Simulation summary

## CoAl₇ in P2/m, monoclinic, under biaxial strain of +1.5% in the (001) plane
PBEsol results
density of states N(E) averaged over approximately E_F ± 0.2 eV: 0.465 states/eV per atom
energy relative to the unstrained structure: 2.631 meV per atom
⟨σ_∥⟩ (tension positive): 2.165 GPa

## Mn₃SnN in Pm3̄m, cubic, fixed Mn₃GaN cell
SCAN results
density of states N(E) averaged over approximately E_F ± 0.2 eV: 1.044 states/eV per atom
electron spin polarization in an energy window around E_F: -50.54 %
largest atomic spin magnetic moment: 2.977 μ_B
experiment: unstrained Mn3SnN (T1 tetragonal (c/a > 1)): ordered moment 3.5 μB (for Mn, Mn(III) site, approximate, preliminary data, neutron diffraction)

## hcp Cu in P6₃/mmc, hexagonal
PBE results
density of states N(E) averaged over approximately E_F ± 0.2 eV: 0.328 states/eV per atom
Fermi-surface average of v_F: 10.11 10⁵ m/s

## Zr₂Cu in I4/mcm, tetragonal
PBEsol results
density of states N(E) averaged over approximately E_F ± 0.2 eV: 1.272 states/eV per atom

## Fe₂Co₄GePb in P4/mmm, tetragonal
PBEsol results
remark: doubtful
density of states N(E) averaged over approximately E_F ± 0.2 eV: 0.761 states/eV per atom

## PdPt₃ in R3̄m, rhombohedral
PW91 results
density of states N(E) averaged over approximately E_F ± 0.2 eV: 1.781 states/eV per atom
Fermi-surface average of v_F: 3.712 10⁵ m/s

## PtSn2 in Fm-3m, on the lattice of PtGa2
PBE+SOC results
density of states N(E) averaged over approximately E_F ± 0.2 eV: 0.289 states/eV per atom
Fermi-surface average of v_F: 7.510 10⁵ m/s

## MnNi₂Zn in Pmmm, orthorhombic, strained +1.5% in shear between [010] and [100]
PBE+rVV10L results
density of states N(E) averaged over approximately E_F ± 0.2 eV: 0.439 states/eV per atom
Fermi-surface average of v_F: 4.503 10⁵ m/s
electron spin polarization in an energy window around E_F: 3.40 %
largest atomic spin magnetic moment: 3.375 μ_B
energy relative to the unstrained structure: 1.001 meV per atom
shear stress: 1.790 GPa